DFT results

- monoclinic PbMg₂IBr₅ (space group Pm): PBE+D3(BJ) (remark: doubtful) conduction-band effective mass 1.32 m₀
- Nb2O5 (space group Pbam): PBEsol conduction-band effective mass 0.97 m₀; vs observed: Nb2O5 (phase not stated): electron mass 3 m_e (density-of-states)